crystal & space group & theory & density [g/cm^3] & energy relative to competing phases [meV/atom] \\
\hline
CoFe3Al2O8 & P2221 & r2SCAN+U & 4.82 & 24 \\